Calculated properties

Q: What does DFT-r2SCAN give for a (1 1 0)-oriented surface of AgAuPdSn (F-43m) (t_film = 9.2 Å)?
A: The mean nearest-neighbour distance is 2.780 Å, the vertical distance between the film's topmost and bottommost nuclei is 7.619 Å and the minimum interatomic distance is 2.717 Å.

Q: What does DFT-HSE06 give for a (0 1 0)-oriented surface of Be2Zn3SSe4 (Cm) (t_film = 3.8 Å)?
A: The mean nearest-neighbour distance is 2.172 Å, the vertical distance between the film's topmost and bottommost nuclei is 2.490 Å and the minimum interatomic distance is 1.993 Å.

Task: estimate the DFT-r2SCAN result for the (110) surface of half-Heusler MgPdSb (F-43m) (19.9 Å film).
Answer: mean nearest-neighbour distance 2.681 Å, vertical distance between the film's topmost and bottommost nuclei 17.99 Å and minimum interatomic distance 2.582 Å

Task: estimate the DFT-r2SCAN result for the (010) surface of BaPtNiAl5 (Imm2) (14.4 Å film).
Answer: mean nearest-neighbour distance 2.540 Å, vertical distance between the film's topmost and bottommost nuclei 13.14 Å and minimum interatomic distance 2.237 Å

Q: What does DFT-PBEsol give for a (110) thin film of PdSn (~10 Å thick, outermost Sn replaced by Si)?
A: The mean nearest-neighbour distance is 2.538 Å, the vertical distance between the top and bottom atoms is 8.118 Å and the nearest-neighbor distance between a substituted site and the rest of the film is 2.323 Å.

Q: What does DFT-r2SCAN give for a (1 0 0)-oriented surface of PtNi3 (I4/mmm) (t_film = 5.4 Å)?
A: The mean nearest-neighbour distance is 2.499 Å, the vertical distance between the film's topmost and bottommost nuclei is 3.585 Å and the minimum interatomic distance is 2.467 Å.

Task: estimate the DFT-r2SCAN result for a (1 1 0)-oriented surface of Mo2RhNi (Pmmm) (t_film = 11.0 Å).
Answer: mean nearest-neighbour distance 2.579 Å, vertical distance between the film's topmost and bottommost nuclei 8.791 Å and minimum interatomic distance 2.512 Å

Q: What does DFT-r2SCAN give for the (110) surface of Ni2CuAl (Pmmm) (8.2 Å film)?
A: The mean nearest-neighbour distance is 2.424 Å, the vertical distance between the film's topmost and bottommost nuclei is 6.444 Å and the minimum interatomic distance is 2.389 Å.